formula, symmetry, functional, remark, mixing enthalpy with respect to P-4m2 B2AsSb and P-4m2 B2AsBi [meV atom⁻¹]
B8As4Bi3Sb, I-4m2, PBEsol, doubtful: it includes the strain energy of another functional's geometry, 2.794